Simulation summary

| Crystal | Space group | Case | Method | Remark | Result |
|---|---|---|---|---|---|
| zinc-blende GaP | F-43m | P-on-Ga antisite, charge -1, spin 1/2, about C3v symmetry, nucleus: Ga with 4 P at 2.35 to 2.37 Å, 3.11 Å from the atom with the most spin, mean of 3 alike | r2SCAN on HSE06 geometries | the isotropic part lacks core polarization; in a test radical the isotropic part was over 25% off the all-electron value | ⁶⁹Ga isotropic hyperfine coupling -20.2 MHz; dipolar hyperfine coupling T(⁶⁹Ga) (A∥ = A$_{iso}$ + 2T) -1.83 MHz |
| amorphous oxide with a metal composition of In:Ga:Zn = 4:1:1 | - | O atom (bonded to 1 In and 2 Zn; 3.34 Å from the defect) at an O vacancy (charge +2; the missing O was bonded to 2 In and 1 Ga; nearest metals In at 2.3 Å, Ga at 2.6 Å, In at 2.8 Å, Zn at 3.0 Å and In at 3.8 Å) | r2SCAN | such values missed their lab check; a learned potential made the glass | ¹⁷O quadrupolar coupling constant C_Q 5.55 MHz; asymmetry parameter of the nuclear quadrupole interaction 0.15 |
| β-Ga$_{2}$O$_{3}$ | C2/m | In–Li complex (In$_\text{Ga}$–Li$_\text{Ga}$), charge -2, on the Ga site with 6 O at 1.94 to 2.07 Å, atom: O with 2 Ga at 1.81 to 1.97 Å, 1 Li at 2.10 Å and 1 In at 2.13 Å, 2.1 Å from the defect | HSE06 ΔSCF on r2SCAN geometries | such values missed their lab check | O 1s core-level shift relative to the same site in the perfect crystal -1.40 eV; O 1s XPS chemical shift vs. the mean of all oxygen sites in the defect-free crystal -1.30 eV |
| gaseous BMe2(NC4H8)⁺ | - | doublet, cation of: dimethyl(pyrrolidino)borane | ωB97X-D3(BJ) | - | r(B-C) (center to ligand) 1.554 Å; d(B–N) 1.506 Å; angle C-B-C 127 degrees; C–B–N angle 117 degrees |
| Ga dangling bond with three N back-bonds and added NH$_{2}$ near the SiO$_{2}$ interface on the polar faces of GaN | - | 0.7 Å into the GaN from interface 1, the Ga face, (0001), of GaN against SiO2 | r2SCAN | one site in one model; the site was built around H, so may be tight; a lower structure may be missing; the passivant also bonds to other atoms; its depth differs with its charge; not checked against measurements | ΔE$_{pass}$ vs. N$_{2}$ and H$_{2}$ molecules, Fermi level at the GaN midgap (exothermic < 0) -1.49 eV; passivation energy ΔE$_{pass}$ with NH$_{3}$ as precursor and 1/2 H$_{2}$ as by-product (negative = exothermic), E$_{F}$ at midgap of GaN -0.50 eV |
| amorphous In-Ga-Zn oxide (In:Ga:Zn = 3:1:2) | - | O atom (neighbours Ga at 2.00 Å (which has 4 O), Ga at 2.07 Å (5 O), Zn at 2.14 Å (4 O), In at 2.16 Å (5 O); 2.42 Å from the defect) at an O vacancy holding one H (charge +1; as H on metal; the missing O was bonded to 3 In and 1 Ga; nearest metals Ga at 1.9 Å, In at 2.2 Å, In at 2.3 Å, In at 2.7 Å and Zn at 3.0 Å) | HSE06 ΔSCF on r2SCAN geometries | not checked against measurements; a learned potential made the glass; without the cell's charged background, about 0.2 eV higher per unit of positive charge | O 1s core-level shift (CLS) from the mean O binding energy in the pristine film 0.17 eV |
| ordered Hf$_{0.5}$Zr$_{0.5}$O$_{2}$ | Pc | N interstitial, net spin 0 μB at charge +1 and 1 μB at charge 0 | HSE06 | the host also self-traps holes; such energies were too low in their lab check | vertical optical emission energy, defect to valence band, charge 0 before capture 0.49 eV |
| arsenic vacancy near the Al$_{2}$O$_{3}$/In$_{0.5}$Ga$_{0.5}$As(110) interface | - | 9.1 Å into the In0.5Ga0.5As from interface 2, the lower (110) face of In0.5Ga0.5As against Al2O3, at a site bonded to 2 Ga + 2 In | HSE06 | one site in one model; one charge is only metastable; the defect moves or rebonds away from this site; this method missed its lab check | Fermi level above the amorphous Al$_{2}$O$_{3}$ VBM at which charge states -2 and -3 have equal formation energy 4.39 eV; (-2/-3) charge transition level below the CBM of amorphous Al$_{2}$O$_{3}$ 1.04 eV |
| amorphous Ga-Zn oxide (Ga:Zn = 1:5) | - | O atom (bonded to 4 Zn; 3.36 Å from the defect) at an O vacancy holding one H (charge +1; as H on metal; the missing O was bonded to 1 Ga and 3 Zn; nearest metals Zn at 1.9 Å, Ga at 2.0 Å, Zn at 2.0 Å, Zn at 2.4 Å and Zn at 3.1 Å) | HSE06 on r2SCAN geometries | such values missed their lab check; a learned potential made the glass | ¹⁷O quadrupolar coupling constant C_Q -1.22 MHz |
| a-HfO$_{2}$ functionalized with OH at 6.7 groups/nm² | - | Si atom (in a molecule with no bond to the surface; bonded to N and 3 C; one of 2 alike) of intact adsorbed SiMe3(NHSiMe3), coverage 0.84 per nm² | HSE06 ΔSCF on r2SCAN+rVV10 geometries | its lab check passed, but had no case like this; one small patch, and a learned potential made the glass | Si 2p3/2 binding energy (referenced to the vacuum level of the adsorbate-free surface, calibrated to one measured line) 105.51 eV |
| reaction Ti(CH3CH(CH2)CH3)CpCl2* → TiCpCl2* + CH3CH(CH2)CH3* on Al-terminated γ-TiAl(110) | - | - | r2SCAN+rVV10//rev-vdW-DF2 | the same calculation in rev-vdW-DF2 missed its lab check; a lower path, on which other bonds change too, may exist; the slab's lower magnetic state isn't used | activation energy (E$_{a}$) relative to the adsorbed reactant state 0.97 eV |
| Hf at the Mo(110)/α-Al$_{2}$O$_{3}$(0001) coincidence interface with Al-terminated α-Al$_{2}$O$_{3}$ | - | one solute atom per 0.77 nm², matched at 11:4 surface cells, rotated by 7.1°, Al2O3 strained by 2.4% and -3.9% | PBEsol | the same calculation in r2SCAN missed its lab check; an idealized interface, with no sites tried inside the Al2O3; the cell's two interfaces act on each other across the thin layer | Rice-Wang change in work of separation per solute atom, solute on the Mo fracture surface (negative if embrittling) 0.92 eV |
| clean wurtzite ZnO(10-10) | - | surface Zn atom (bonded to 3 O, and to N of the adsorbate; 0.1 Å above the adsorbate-free surface's top heavy atom; one of 2 alike) beside the adsorbed product of the step Zr(NMe2)4 → Zr(NMe2)3* + NMe2*, coverage 0.75 per nm² | HSE06 ΔSCF on r2SCAN+rVV10 geometries | its lab check passed, but had no case like this; the product may have lower forms | Zn 2p3/2 binding energy shift relative to the substrate peak -0.03 eV |
| bulk InF3 | R-3c | etch reaction InF3(s) + Hdmae(g) → InF2(dmae)(g) + HF(g) (dmae = 2-dimethylaminoethoxide) | rev-vdW-DF2//r2SCAN+rVV10 | only r2SCAN+rVV10 has a lab check's verdict | overall reaction energy per atom removed 2.13 eV |
| monoclinic ZrO$_{2}$ | - | Sr–H complex (Sr$_\text{Zr}$–H$_\text{i}$), charge -1, atom: Sr with 7 O at 2.29 to 2.46 Å, part of the defect | PBEsol ΔSCF on r2SCAN geometries | such values missed their lab check, which had only other elements | Sr 3d core-level shift with respect to Sr_Zr in the -2 charge state 0.31 eV |
| α-cristobalite SiO$_{2}$(101) surface with 4.9 single silanol groups/nm² | - | reaction La-O-H* + SiCl4 → La-O-SiCl3* + HCl (next cycle's ligand exchange; following O-H* + LaCp3 → O-La(C5H5)2* + CpH and then O-La(C5H5)2* + H2O → O-La(C5H5)(OH)* + CpH and then O-La(C5H5)(OH)* + H2O → O-La(OH)2* + CpH; the grafted La is bonded to two O and two OH of the surface), 1.63 nm² cell | rev-vdW-DF2//r2SCAN+rVV10 | r2SCAN+rVV10 missed its lab check on barriers; a lower path may exist; the starting surface has a lower form | activation energy barrier relative to an intermediate state 0.49 eV; saddle-point energy relative to the reactant asymptote -0.78 eV; reverse barrier from an intermediate 0.90 eV; overall activation energy (maximum energy increase from any state to any later state, including desorption) 0.76 eV |
| zinc-blende GaSb | F-43m | Si–H complex (Si$_\text{Sb}$–H$_\text{i}$), in its lowest form at each charge | r2SCAN | not checked against measurements | lowest principal elastic dipole moment at charge 0 (positive sign: defect expands the lattice) -1.8 eV; median of the three elastic dipole tensor eigenvalues for the defect with charge 0 (positive when the crystal tends to expand) -1.8 eV; maximum eigenvalue of the elastic dipole tensor P$_{ij}$ for q = 0 (positive = expansive) 0.9 eV |
| atomic H adsorbed on Co/Si-terminated CoSi(100) precovered with 3.4 CO per nm² | - | 1.17 nm² cell | rev-vdW-DF2 | - | closest H(ads)–Co(surf) contact 1.68 Å; closest H(ads)–Si(surf) contact 1.69 Å |
| A-La$_{2}$O$_{3}$ | - | Hf–Zr complex (Hf$_\text{La}$–Zr$_\text{La}$), in its lowest form at each charge | r2SCAN | the supercell may bias an open shell's anisotropy; not checked against measurements | strain derivative of the defect formation energy, dE_f/dε, for biaxial tension in the (001) plane, q = -1, E$_{F}$ at the VBM 154 meV/%; strain derivative of the defect formation energy for uniaxial stress along [100] (tensile strain positive), charge state -1, E$_{F}$ at the VBM, minimum over defect orientations -59 meV/%; maximum strain derivative of the defect formation energy over orientations, uniaxial tension along [100], charge state -1, Fermi level at the VBM 74 meV/% |
| β-Si$_{3}$N$_{4}$(0001) with 6.0 surface NH$_{2}$ and 6.0 surface NH species per square nanometre | - | reaction N-H* + Cu(dmap)2 → N-Cu(dmap)* + Hdmap (first ligand exchange; dmap = 1-dimethylamino-2-propoxo), 1.50 nm² cell | HSE06-D3(BJ)//r2SCAN+rVV10 | r2SCAN+rVV10 missed its lab check on barriers | transition-state energy relative to the adsorbed state 0.91 eV; ΔE$_{TS}$ with reactants at infinite separation as reference -0.06 eV; reverse barrier from the adsorbed products 0.07 eV; overall activation energy, largest rise from any state to a later one, with desorption included 1.42 eV |
| Mg and Sn co-doped wurtzite GaN (4.17% and 4.17% of cation sites, respectively) | - | stress-free, one quasi-random Ga44Mg2Sn2N48 cell, uniform polarization reversal through the layered hexagonal structure | r2SCAN | the same calculation in r2SCAN+rVV10 missed its lab check; real films switch at far lower fields | intrinsic coercive field for forward switching, from the steepest slope of the energy path 37.5 MV/cm; E$_{c}$,int from the path's maximum slope, backward direction 37.0 MV/cm |
| atomic O coadsorbed with 3.9 preadsorbed CO per nm² on Ir(111) | - | 1.03 nm² cell | rev-vdW-DF2 | - | net atoms-in-molecules (AIM) charge of the adsorbate -0.78 e; change in surface work function after adsorption 0.05 eV; harmonic ν$_{max}$ of the adsorbate 488 cm^-1 |
| amorphous oxide with a metal composition of In:Ga:Zn = 3:1:1 | - | O atom (bonded to 2 In and 1 Ga; 3.12 Å from the defect) at an O vacancy (charge +2; the missing O was bonded to 2 In and 1 Ga; nearest metals Ga at 1.8 Å, In at 2.0 Å, In at 2.5 Å, In at 3.4 Å and Zn at 3.5 Å) | r2SCAN | not checked against measurements; a learned potential made the glass; includes a lasting rearrangement of the glass; without the cell's charged background, about 0.2 eV higher per unit of positive charge; with the core hole its sign may differ | initial-state O 1s core-level binding energy shift relative to the O average in the defect-free film 0.15 eV; defect-induced initial-state shift in the O 1s binding energy of the same atom 0.07 eV |
| lone Co adatom on TiN(111) with a complete NH adlayer where the next N atoms would sit | - | - | RPBE | the same calculation in r2SCAN+rVV10 missed its lab check on barriers; the adatom is metastable, as it's lower once it enters or rearranges the surface; it may sink or react before it hops; it has partly or wholly broken a bond of the surface; an idealized termination | minimum activation energy for surface diffusion by hopping 0.735 eV |
| Ga-Zn-O in the amorphous phase (Ga:Zn at. ratio 5:1) | - | O atom (bonded to 3 Ga and 1 Zn; 2.90 Å from the defect) at an O vacancy holding two H (charge +2; as one H on metal and a hydroxyl; the missing O was bonded to 3 Ga; nearest metals Ga at 1.8 Å, Ga at 2.0 Å, Ga at 2.2 Å, Ga at 3.1 Å and Zn at 3.6 Å) | r2SCAN | not checked against measurements; a learned potential made the glass; without the cell's charged background, about 0.2 eV higher per unit of positive charge; with the core hole its sign may differ | initial-state O 1s core-level binding energy shift relative to the O average in the defect-free film 0.47 eV; defect-induced initial-state shift in the O 1s binding energy of the same atom 0.04 eV |
| dissociation of adsorbed N$_{2}$H$_{4}$ into adsorbed NH$_{2}$NH and H on C$_{6}$H$_{6}$-precovered Mo(110) (1.7 C$_{6}$H$_{6}$ per nm²) | - | 1.75 nm² cell | harmonic transition-state theory on rev-vdW-DF2 | this method missed its lab check on clean surfaces' barriers | log10 k$_{fwd}$ (s⁻¹) at 200 °C 9.0; log10 k$_{fwd}$ (s⁻¹) at 300 °C 9.6; log10 k$_{fwd}$ (s⁻¹) at 400 °C 10.1; log10 of the site-normalized backward rate constant in s⁻¹ at unit coverages, 300 °C -2.5 |
| pristine Ru(0001) | - | C atom (bonded to H, 2 C and Hf; C-C 1.43 to 1.46 Å, C-Hf 2.38 Å) of intact adsorbed Hf(MeCp)2Me(OMe), coverage 0.63 per nm² | PBEsol ΔSCF on r2SCAN+rVV10 geometries | not checked against measurements; partly dissociated, with a bond stretched by over 18%; at best metastable, as a reacted form is lower | core-level C 1s binding-energy shift (relative to C bonded to H, 2 C and Hf in gaseous Hf(MeCp)2Me(OMe), a mean over 4 such atoms, after adding the adsorbate-free surface's work function) -0.73 eV |
| CoSi$_{2}$ | Fm-3m | Os-on-Si substitution | r2SCAN | not checked against measurements | defect formation energy of dissolved Os, chemical potentials fixed by bulk Os and bulk Si 0.93 eV |
| bare Cu(110) | - | reaction AlMe3 → AlMe2* + Me* (dissociative adsorption), 1.08 nm² cell | r2SCAN+rVV10 | - | Bader charge on the reacting Al atom in the transition state 2.17 e; Bader charge on the reacting C atom in the transition state -0.38 e |
| isolated slab with 6 metal-atom layers built from bulk P42/nmc ZrO$_{2}$ in the (101) orientation | - | indexed on a 3.6 × 3.6 × 5.2 Å cell, bare, doped with 1 Mg for Zr and 1 O vacancy per 45 Å² cell, dopants in the second cation layer | one-shot HSE06 on r2SCAN+rVV10 orbitals and geometries | not checked against measurements; the k-mesh can miss a band edge | E$_{vac}$ − E$_{VBM}$ at the surface closest to the dopants 6.93 eV; ionisation energy of the far face 7.89 eV; electron affinity of the surface near the dopants 1.44 eV; E$_{vac}$ − E$_{CBM}$ at the far surface 2.40 eV; calculated band-gap energy (counting any surface states) 5.49 eV |
| monoclinic (P21/c) HfO2 with La on 12.5% of the cation sites and compensating vacancies on 3.12% of the O sites | - | clamped to the polar phase's (001) plane at 0% biaxial strain, in its own lowest orientation, one quasi-random Hf28La4O62 cell | LDA | not checked against measurements | energy relative to the polar orthorhombic Pca2_1 film 3.3 meV per formula unit |
| Al$_{3}$Hf | I4/mmm | freestanding (112) thin film (t = 0.94 nm), D022 structure, 4 atomic layers, 300 K, current along [1-10] | PBEsol + non-self-consistent spin-orbit coupling on rescaled r2SCAN geometries | not checked against measurements | ballistic conductance per unit width at E − E$_{F}$ = -0.2 eV 4.20 G₀/nm; ballistic conductance per unit width at E − E$_{F}$ = -0.1 eV 4.68 G₀/nm; ballistic conductance per unit width at E − E$_{F}$ = +0.1 eV 4.27 G₀/nm; ballistic conductance per unit width at E − E$_{F}$ = +0.2 eV 4.34 G₀/nm |